compound; space group; case; functional; remark; result
m-ZrO2; -; substitutional Hf impurity at the Zr site paired with a native O interstitial (Hf_Zr–O_i), charge +1, spin 1/2, about C1 symmetry, nucleus: Zr with 8 O at 2.07 to 2.58 Å, 2.58 Å from the atom with the most spin; HSE; this charge is never the stable one; "e²qQ/h (⁹¹Zr) -26.9 MHz; asymmetry parameter of the electric-field-gradient (EFG) tensor 0.14; Voronoi atomic spin population ρ -0.004 electrons; atomic s spin population ρ_s (PAW sphere) -0.001 electrons; d-orbital spin population in the atom's PAW sphere -0.003 electrons"
HfZrO4; Pc; Ga on Hf's site next to W on Hf's site, polar orthorhombic phase, Hf and Zr in alternate (001) planes, charge -2, spin 3/2, about C1 symmetry, nucleus: Zr with 7 O at 2.04 to 2.25 Å, 3.43 Å from the atom with the most spin; DD-PBE0 on HSE06 geometries; "not checked against measurements; the sign means little, as η is near 1"; e²qQ/h (⁹¹Zr) -14.8 MHz